DFT results

Within rVV10, a 2D form of Sn₅MgO₆ (Pmm2) (1-layer slab) (remark: doubtful: it relaxed to a cell whose proportions differ from the given one's by over 8%) is found to have an electron effective mass of 1.07 m_e.
Li6AsPO8 (Pm) was studied in DFT (PBE), where its electron effective mass equals 0.78 m_e.
CdMg₅Se₄S₂ (Cm) was studied in DFT (PBEsol), where its electron effective mass equals 0.20 m_e.
Within DFT (LDA), a 2D form of SnSSe (P2₁/m) (2-layer slab) (remark: doubtful) is found to have an electron effective mass of 0.32 m_e.
2H-WSSe (P6₃mc) was studied in rev-vdW-DF2, where its electron effective mass equals 0.50 m_e.
A 2D form of alpha-MoTe₂ (1-layer slab) was studied in DFT (PBE), where its electron effective mass equals 0.53 m_e.
Within WC, ordered Cd₀.₅Zn₀.₅Se₀.₂₅Te₀.₇₅ (Pmm2) is found to have an electron effective mass of 0.07 m_e.
Within DFT (LDA), a 2D form of LiSbO₂ (P4mm) (2-layer slab) is found to have an electron effective mass of 0.37 m_e.
Within vdW-DF-cx, TiBr₂Cl₂ (P2) (remark: doubtful) is found to have an electron effective mass of 2.64 m_e.
Within DFT (LDA), ordered Al₀.₅In₀.₅GaO₃ (R3) is found to have an electron effective mass of 0.26 m_e.
Al5InP2As3Sb (P1) was studied in DFT (r2SCAN) (remark: doubtful), where its electron effective mass equals 0.46 m_e.
Mo₃Se₂S₄ (P1) was studied in DFT (LDA) (remark: doubtful), where its electron effective mass equals 0.95 m_e.